Computed values

[DFT-r2SCAN] Rb3SF (Pm-3m, No. 221): mean atomic volume = 30 A^3/atom
[r²SCAN+D3(BJ)-ATM] Mg3Zn8Sn (P3m1), neutral H interstitial, 36-atom cell: density of states within about 0.4 eV of the Fermi energy = 0.259 states/eV per atom
[r²SCAN+rVV10] pseudobrookite-type dialuminium titanium pentaoxide: theoretical widest band gap in the vicinity of the Fermi level = 3.462 eV, theoretical HOMO-LUMO gap = 3.462 eV
[DFT-r2SCAN] (100)-oriented Ag2Sn surface (I4/mmm, No. 139), 7.3 Å film: density of states within about 0.2 eV of the Fermi energy = 0.384 states/eV per atom
[DFT-HSE06] (110)-oriented Y2PdAg surface (P4/mmm, No. 123), 9.9 Å film (remark: doubtful): density of states within about 0.2 eV of the Fermi energy = 0.524 states/eV per atom
[r²SCAN+rVV10] (11-20)-oriented La2CoRhO6 surface (R-3, No. 148), 11.2 Å film: electron affinity χ = 5.0 eV
[DFT (LDA)] B1 indium monophosphide, Fe replacing In (Fe(In)), 6.25% Fe: density of states within about 0.4 eV of the Fermi energy = 0.506 states/eV per atom
[HSE06+D3] InSbS3 (C2/m), sheet, 2 layers: valence band maximum below the vacuum level = 6.2 eV
[HISS] NiSiP2 (P-4m2, No. 115), neutral P antisite on the Ni site (P(Ni)), 32-atom cell: density of states within about 0.4 eV of the Fermi energy = 0.170 states/eV per atom
[HISS] ZrIr2 (I41/amd): theoretical VBM–CBM gap = 0.0 eV [lab value: ZrIr2 (Laves, Fd-3m): band gap 0 eV (a metal, no gap)]
[DFT-HSE06] Mn2Fe4PdNi5 (P2/m): density of states within about 0.4 eV of the Fermi energy = 0.370 states/eV per atom, spin polarisation of the electronic states near the Fermi level = -39.20 %, largest single-site spin moment (m_max) = 3.824 μB
[DFT-r2SCAN] scandium sesquitelluride (P-1, No. 2), neutral vacancy on the Te sublattice (V(Te)) (5-fold site), 30-atom cell (remark: doubtful: the moment doesn't fit the electron count, so bands are partly filled on this k-mesh): net μ_spin per cell = 1.167 μB, largest single-site spin moment (m_max) = 0.152 μB
[DFT-r2SCAN] Heusler FeCo2Ge, Ni replacing Fe (Ni(Fe)), 25% Ni: a = 5.690 Å, average nearest-neighbor distance at the 8-coordinate dopant site = 2.458 Å, change in average atomic volume = -0.663 %
[TASK] MoSSe (Pmmn, No. 59), ultrathin sheet, 4 layers: theoretical direct band gap = 1.700 eV
[PET-OMat-S (machine-learned potential)] GaAlSe3, neutral vacancy on the Ga sublattice (V(Ga)) in a sheet, 30-atom cell, from the pure elements: energy of formation = 2.0 eV
[DFT-PBEsol] AgCu6 (R-3), (11-20) surface, 10.2 Å film: WF = 4.6 eV